PBEsol+D3 gives the (11-20) surface of corundum-type In2O3 (space group R-3c) (5.5 Å thick layer) an electron affinity of 5.41 eV. In experiments on In2O3 (Ia-3), the electron affinity is 4.5 eV.
HSE06 predicts that the (1 0 0) surface of Ag5F3Br2 (space group C2/m) (15.4 Å thick layer) has an electron affinity of 5.08 eV.
HSE12s gives the (11-20) surface of ZnIn4P4S (space group R3m) (8.2 Å film) an electron affinity of 3.74 eV.
r²SCAN predicts that the (1 0 0) surface of Sr2CuGaO3S (space group P4/nmm) (7.7 Å thick layer) has an electron affinity of 2.95 eV.
r²SCAN+rVV10 gives a two-dimensional (2D) nanosheet of SnGeS2Se2 (space group P21/m) (number of layers: 2) an electron affinity of 5.47 eV.
rVV10 predicts that a two-dimensional (2D) nanosheet of NiO2 (space group P63mc) (1-layer) has an electron affinity of 7.03 eV.
r²SCAN+D3(BJ) gives the (1 0 0) surface of Sc3AuO6 (space group P-1) (6.4 Å thick layer) an electron affinity of 3.55 eV.
HSE12 predicts that the (0 1 0) surface of Ba2MgAl2As4 (space group C2/m) (4.0 Å thick layer) has an electron affinity of 2.00 eV.
HSE06 predicts that a two-dimensional (2D) nanosheet of GeO (space group Imm2) (number of layers: 2) has an electron affinity of 2.84 eV.
HSE06 gives the (1 0 0) surface of KNa2P (space group Pmmn) (4.9 Å thick layer) an electron affinity of 2.07 eV.
r²SCAN+D4 predicts that a two-dimensional (2D) nanosheet of Sb4Se5S (remark: doubtful) has an electron affinity of 4.28 eV.
HSE06 predicts that the (1 0 0) surface of Hg3STe2 (space group Imm2) (11.2 Å thick layer) has an electron affinity of 4.43 eV.
PBEsol gives a Bi dopant on a Se site (BiSe) in a sheet of Sn2S3Se (1 of 6 replaced) (remark: doubtful) an electron affinity of 5.74 eV.
HSE06 predicts that the (1 1 0) surface of Sc2InAlN4 (space group P4/mmm) (8.9 Å thick layer) has an electron affinity of 2.89 eV.
HISS gives the (0 0 1) surface of Li2O (space group P42/mnm) (9.2 Å thick layer) an electron affinity of 1.24 eV.
rVV10 gives a two-dimensional (2D) nanosheet of CeH2P2O6 (space group P-3m1) (number of layers: 3) an electron affinity of 5.40 eV.
r²SCAN gives the (0 0 1) surface of MgZn3O4 (space group C2/m) (11.1 Å thick layer) an electron affinity of 3.97 eV.
PBEsol predicts that the (0 1 0) surface of FrCuAs (space group C2/m) (8.3 Å thick layer) has an electron affinity of 3.77 eV.
r²SCAN gives the (11-20) surface of CsYSnCl6 (space group P312) (7.2 Å thick layer) an electron affinity of 2.58 eV.
PBEsol gives the (1 1 0) surface of In2NAs (space group Pmc21) (10.1 Å thick layer) an electron affinity of 4.52 eV.
HISS gives the (1 1 0) surface of SrCaMgAsSb (space group Cmc21) (8.7 Å thick layer) an electron affinity of 2.07 eV.
HSE06 predicts that the (010) surface of AgZnGaTe3 (space group Cm) (10.8 Å film) has an electron affinity of 3.55 eV.
LDA gives a (110) thin film of CsSnS3 (thickness of about 7 Å, with substitution of the outermost S by Te) an electron affinity of 3.65 eV.
PBEsol predicts that the (100) surface of Pb5S3SeTe (space group Imm2) (4.3 Å film) has an electron affinity of 3.36 eV.